| formula | space group | theory | result |
|---|---|---|---|
| SnAs₂Te₄ | Cmcm, orthorhombic | r2SCAN+rVV10 | tin 5s density of states at the Fermi energy per eV per tin atom 0.014; tin 5p density of states at the Fermi energy per eV per tin atom 0.015; arsenic 4s density of states at the Fermi energy per eV per arsenic atom 0.002; arsenic 4p density of states at the Fermi energy per eV per arsenic atom 0.018; tellurium 5s density of states at the Fermi energy per eV per tellurium atom 0.001; tellurium 5p density of states at the Fermi energy per eV per tellurium atom 0.023 |
| Ti₆CrIr₅ intermetallic | Cmmm, orthorhombic | r2SCAN | volume-normalised absorption cross-section of a small spherical particle in water over 400–700 nm 10 μm²/μm³; volume-normalised absorption cross-section of a small spherical particle in water over 700–1350 nm 4.0 μm²/μm³ |